{"formula": "amorphous 1:1:2 indium-gallium-zinc oxide", "case": "Zn atom (bonded to 4 O; 3.81 Å from the defect) at an O vacancy holding one H (charge -1; as H on metal; the missing O was bonded to 3 In and 1 Zn; nearest metals Zn at 1.9 Å, In at 2.2 Å, In at 2.6 Å, In at 3.1 Å and Zn at 3.7 Å)", "xc": "r2SCAN meta-GGA", "remark": "not checked against measurements; a learned potential made the glass; metals trap two of the electrons, and in HSE06 such forms are almost never as stable as charge +1; includes a lasting rearrangement of the glass; without the cell's charged background, about 0.2 eV higher per unit of positive charge; with the core hole its sign may differ", "initial-state zinc 1s core-electron binding energy minus its mean value in the film without defects [eV]": -0.16, "initial-state Zn 1s core-level binding energy shift relative to the same atom in the defect-free structure [eV]": -0.21}
{"formula": "the gas-phase dissociation C2H5 → CH3 + CH2", "case": "parent molecule: ethyl radical", "xc": "ωB97M-V//ωB97X-D3(BJ)", "remark": "not checked against measurements", "bond strength (BDE, 0 K) [eV]": 4.28}
{"formula": "the reaction cyclo[C(CHCH2)CHCHCHCH]* → cyclo[C(CHCH)CHCHCHCH]* + H* on Ru(0001)", "xc": "rev-vdW-DF2", "remark": "not checked against measurements", "reaction energy relative to isolated adsorbed species, without coadsorbate interactions [eV]": -0.18}
{"formula": "amorphous In-Ga-Zn oxide (In:Ga:Zn = 2:2:1)", "case": "O atom (bonded to 2 Ga; 3.29 Å from the defect) at interstitial H (charge +1; as a hydroxyl; nearest metals Ga at 2.5 Å, Ga at 2.5 Å, In at 2.6 Å, Ga at 2.7 Å and In at 3.1 Å)", "xc": "HSE06 on r2SCAN geometries", "remark": "such values missed their lab check; a learned potential made the glass", "¹⁷O quadrupolar coupling constant C_Q [MHz]": -6.03}
{"formula": "clean NiSi(010) slab (Miller indices referred to the Pnma cell with b shortest)", "case": "C atom (in C2H5; bonded to 2 H and C, and to Si of the surface; one of 2 alike) of reacted GaEt3 (split into C2H5Ga (on Ni) and 2 × C2H5 (on Si)), adsorbed at a surface density of 0.89 × 10¹⁴ per cm²", "xc": "PBEsol ΔSCF on r2SCAN+rVV10 geometries", "remark": "its lab check passed, but had no case like this; the thin slab distorts; the surface is metastable, as it has a lower form; other products may be lower", "BE(C 1s) relative to the Fermi edge with single-line experimental calibration [eV]": 283.83}
{"formula": "charge-compensated Gd/Ga co-doped polar orthorhombic Hf0.5Zr0.5O2 (Pca2_1) with Gd on 6.25% and Ga on 6.25% of cation sites and vacancies on 3.12% of O sites", "case": "fully relaxed Hf14Zr14Gd2Ga2O62 supercell, one special quasi-random structure", "xc": "r2SCAN meta-GGA", "average low-frequency dielectric constant at constant strain": 25.5, "static relative permittivity εr along the long axis a at constant strain": 20.5, "constant-strain static dielectric constant, b-axis component": 25.7, "ε33^S (static, polar axis c)": 30.3}
{"formula": "anatase TiO2 with 2 Al for Ti and 2 Sb for Ti in 8 formula units", "case": "lowest arrangement found, stress-free, space group C2/m", "xc": "r2SCAN+rVV10", "remark": "not checked against measurements", "effective coordination number (ECoN) of Al": 5.9, "largest aluminum shift from the ideal position [angstrom]": 0.06, "average Sb–ligand bond length [angstrom]": 1.972, "shortest Sb–X bond (X = any bonded atom) [angstrom]": 1.930, "effective coordination number (ECoN) of Sb": 6, "largest antimony shift from the ideal position [angstrom]": 0.06}
{"formula": "gas-phase ion-pair formation e⁻ + InMe(NEt2) → In(NEt2)⁺ + CH3⁻ + e⁻", "xc": "B2GP-PLYP-D3(BJ)//ωB97X-D3(BJ)", "remark": "not checked against measurements", "thermodynamic threshold energy at 0 K [eV]": 7.45}